DFT results

According to r²SCAN, an O atom (bonded to 1 In, 2 Ga and 1 Zn; 2.68 Å from the defect) at an O vacancy holding one H (charge +1; as H on metal; the missing O was bonded to 2 In and 2 Zn; nearest metals Zn at 1.7 Å, Zn at 2.0 Å, In at 2.1 Å, In at 3.0 Å and In at 3.5 Å) in amorphous InGaZnO4 cooled from the melt at 270 K/ps (remark: such values missed their lab check; a learned potential made the glass) has a ¹⁷O quadrupolar coupling constant C_Q of 3.85 MHz and a quadrupolar asymmetry parameter ηQ of 0.25.